DFT results

non-spin-polarized r2SCAN+rVV10//rev-vdW-DF2 in VASP predicts that the reaction Al(CH3)* → Al* + CH3* on IrAl(110) (remark: the same calculation in rev-vdW-DF2 missed its lab check; these minima needn't be the lowest) has a forward barrier from the local minimum just before the transition state of 1.884 eV and a reverse barrier from the local minimum just after the transition state of -0.022 eV.
non-spin-polarized r2SCAN+rVV10//rev-vdW-DF2 gives the reaction Sc(CH3CH(CH2)CH3)I2* → Sc(CH3C(CH2)CH3)I2* + H* on Al3Sc(111) (remark: the same calculation in rev-vdW-DF2 missed its lab check; these minima needn't be the lowest) a forward barrier from the local minimum just before the transition state of 0.415 eV and a reverse barrier from the local minimum just after the transition state of 0.403 eV.
non-spin-polarized r2SCAN+rVV10//rev-vdW-DF2 predicts that the reaction cyclo[CH(SiCl2)CHCHCHCH]* → cyclo[CH(SiCl)CHCHCHCH]* + Cl* on CsCl-type RuSi(110) (remark: the same calculation in rev-vdW-DF2 missed its lab check; these minima needn't be the lowest) has a forward barrier from the local minimum just before the transition state of 0.714 eV and a reverse barrier from the local minimum just after the transition state of 0.144 eV.
non-spin-polarized r2SCAN+rVV10//rev-vdW-DF2 gives CH3C(CH)CH2* + O* → CH3C(CH)CH* + OH* on W(110) (remark: the same calculation in rev-vdW-DF2 missed its lab check; these minima needn't be the lowest) a forward barrier from the local minimum just before the transition state of 1.001 eV and a reverse barrier from the local minimum just after the transition state of 0.391 eV.
non-spin-polarized r2SCAN+rVV10//rev-vdW-DF2 in VASP gives the reaction CH2NH* → CHNH* + H* on MnP-type RhSi(011) (remark: the same calculation in rev-vdW-DF2 missed its lab check; these minima needn't be the lowest) a forward barrier from the local minimum just before the transition state of 0.685 eV and a reverse barrier from the local minimum just after the transition state of 0.788 eV.
non-spin-polarized r2SCAN+rVV10//rev-vdW-DF2 in VASP predicts that SiH2Br dissociation into SiHBr and H on TiSi(210) (remark: the same calculation in rev-vdW-DF2 missed its lab check; these minima needn't be the lowest) has a forward barrier from the local minimum just before the transition state of 0.243 eV and a reverse barrier from the local minimum just after the transition state of 0.131 eV.
non-spin-polarized r2SCAN+rVV10//rev-vdW-DF2 in VASP predicts that CH2OH* dissociation to CHOH* + H* at the (211) surface of rhodium (remark: the same calculation in rev-vdW-DF2 missed its lab check; these minima needn't be the lowest) has a forward barrier from the local minimum just before the transition state of 0.067 eV and a reverse barrier from the local minimum just after the transition state of 0.689 eV.
non-spin-polarized r2SCAN+rVV10//rev-vdW-DF2 predicts that the reaction SiIN(CH3)2* → SiN(CH3)2* + I* on C49-TiSi2(021) (remark: the same calculation in rev-vdW-DF2 missed its lab check; these minima needn't be the lowest) has a forward barrier from the local minimum just before the transition state of 0.154 eV and a reverse barrier from the local minimum just after the transition state of 0.459 eV.
non-spin-polarized r2SCAN+rVV10//rev-vdW-DF2 predicts that the reaction Al(CH3)2ClF* → Al(CH3)2F* + Cl* on Al3Ti(110) (remark: the same calculation in rev-vdW-DF2 missed its lab check; these minima needn't be the lowest) has a forward barrier from the local minimum just before the transition state of 0.146 eV and a reverse barrier from the local minimum just after the transition state of 0.198 eV.
non-spin-polarized r2SCAN+rVV10//rev-vdW-DF2 in VASP gives the reaction CH* → C* + H* on TaSi2(10-12) (remark: the same calculation in rev-vdW-DF2 missed its lab check; these minima needn't be the lowest) a forward barrier from the local minimum just before the transition state of 1.387 eV and a reverse barrier from the local minimum just after the transition state of 0.574 eV.
non-spin-polarized r2SCAN+rVV10//rev-vdW-DF2 in VASP gives the reaction Ir(cod)* → Ir(cyclo[CCH2CH2CHCHCH2CH2CH])* + H* on Ir(111) (cod: 1,5-cyclooctadiene) (remark: the same calculation in rev-vdW-DF2 missed its lab check; these minima needn't be the lowest) a forward barrier from the local minimum just before the transition state of 0.130 eV and a reverse barrier from the local minimum just after the transition state of 0.692 eV.
non-spin-polarized r2SCAN+rVV10//rev-vdW-DF2 in VASP predicts that the reaction Mo(cyclo[C(CH2)CHCHCHCHCH])* → Mo* + cyclo[C(CH2)CHCHCHCHCH]* on Mo(110) (remark: the same calculation in rev-vdW-DF2 missed its lab check; these minima needn't be the lowest) has a forward barrier from the local minimum just before the transition state of 0.149 eV and a reverse barrier from the local minimum just after the transition state of 0.545 eV.
non-spin-polarized r2SCAN+rVV10//rev-vdW-DF2 in VASP predicts that the reaction CH3CH2CHC* → CH3CHCHC* + H* on θ-CuAl2(001) (remark: the same calculation in rev-vdW-DF2 missed its lab check; these minima needn't be the lowest) has a forward barrier from the local minimum just before the transition state of 0.974 eV and a reverse barrier from the local minimum just after the transition state of 0.437 eV.
non-spin-polarized r2SCAN+rVV10//rev-vdW-DF2 in VASP gives CCCHCHCHCHCHO* + O* → CCCHCHCHCHCO* + OH* on Cu(111) (remark: the same calculation in rev-vdW-DF2 missed its lab check; these minima needn't be the lowest) a forward barrier from the local minimum just before the transition state of 1.387 eV and a reverse barrier from the local minimum just after the transition state of 0.596 eV.
non-spin-polarized r2SCAN+rVV10//rev-vdW-DF2 gives the reaction CH2C(CH2)N* → CH2CN* + CH2* on NiSi(111) (remark: the same calculation in rev-vdW-DF2 missed its lab check; these minima needn't be the lowest) a forward barrier from the local minimum just before the transition state of 1.091 eV and a reverse barrier from the local minimum just after the transition state of 0.226 eV.
non-spin-polarized r2SCAN+rVV10//rev-vdW-DF2 predicts that the reaction CHC* → CH* + C* on γ-TiAl(110) (remark: the same calculation in rev-vdW-DF2 missed its lab check; these minima needn't be the lowest) has a forward barrier from the local minimum just before the transition state of 0.983 eV and a reverse barrier from the local minimum just after the transition state of 1.126 eV.
non-spin-polarized r2SCAN+rVV10//rev-vdW-DF2 gives CH3CH dissociation into CH3C and H on HfSi(210) (remark: the same calculation in rev-vdW-DF2 missed its lab check; these minima needn't be the lowest) a forward barrier from the local minimum just before the transition state of 1.153 eV and a reverse barrier from the local minimum just after the transition state of 0.784 eV.
non-spin-polarized r2SCAN+rVV10//rev-vdW-DF2 gives the reaction Al(C2H5)Cl2* → Al(C2H5)Cl* + Cl* on RuAl(100) (remark: the same calculation in rev-vdW-DF2 missed its lab check; these minima needn't be the lowest) a forward barrier from the local minimum just before the transition state of 0.649 eV and a reverse barrier from the local minimum just after the transition state of 0.051 eV.
non-spin-polarized r2SCAN+rVV10//rev-vdW-DF2 in VASP gives CH3C(C)CH* + O* → CH2C(C)CH* + OH* on Ru(10-15) (remark: the same calculation in rev-vdW-DF2 missed its lab check; these minima needn't be the lowest) a forward barrier from the local minimum just before the transition state of 1.040 eV and a reverse barrier from the local minimum just after the transition state of 0.399 eV.
non-spin-polarized r2SCAN+rVV10//rev-vdW-DF2 in VASP predicts that the reaction PF* → F* + P* on CoSi(100) (remark: the same calculation in rev-vdW-DF2 missed its lab check; these minima needn't be the lowest) has a forward barrier from the local minimum just before the transition state of 0.145 eV and a reverse barrier from the local minimum just after the transition state of 1.465 eV.
non-spin-polarized r2SCAN+rVV10//rev-vdW-DF2 gives the reaction cyclo[CH(SiH2)CHCHCHCH]* → (Cp)* + SiH2* on NiSi2(111) (remark: the same calculation in rev-vdW-DF2 missed its lab check; these minima needn't be the lowest) a forward barrier from the local minimum just before the transition state of 0.520 eV and a reverse barrier from the local minimum just after the transition state of 0.840 eV.
non-spin-polarized r2SCAN+rVV10//rev-vdW-DF2 predicts that the decomposition of *Nb(CH3)3Cl2 to *Nb(CH3)2Cl2 and *CH3 over NbSi2(10-12) (remark: the same calculation in rev-vdW-DF2 missed its lab check; these minima needn't be the lowest) has a forward barrier from the local minimum just before the transition state of 0.105 eV and a reverse barrier from the local minimum just after the transition state of 1.173 eV.
non-spin-polarized r2SCAN+rVV10//rev-vdW-DF2 in VASP predicts that the reaction NH* → H* + N* on tetragonal MoSi2(112) (remark: the same calculation in rev-vdW-DF2 missed its lab check; these minima needn't be the lowest) has a forward barrier from the local minimum just before the transition state of 1.372 eV and a reverse barrier from the local minimum just after the transition state of 0.665 eV.
non-spin-polarized r2SCAN+rVV10//rev-vdW-DF2 in VASP predicts that the reaction Ta(CH3CH(CH2)CH3)F4* + H* → TaF4* + CH3CH(CH3)CH3* on Al3Ta(110) (remark: the same calculation in rev-vdW-DF2 missed its lab check; these minima needn't be the lowest) has a forward barrier from the local minimum just before the transition state of 0.754 eV and a reverse barrier from the local minimum just after the transition state of 0.974 eV.